{"compound": "Y2Sc4InN7", "space_group": "R3m, #160", "method": "DFT (PBE)", "unit-cell parameter a [Å]": 3.305, "unit cell dimension c [Å]": 56.16, "theoretical density [g/cm³]": 5.350, "avg. NN distance rNN [Å]": 2.316}
{"compound": "WAlN2", "space_group": "P3m1, #156", "system": "(0001) biaxial strain, ε = +3%", "method": "DFT (PBE)", "out-of-plane strain ε⊥ for the (0001) orientation [%]": -1.682}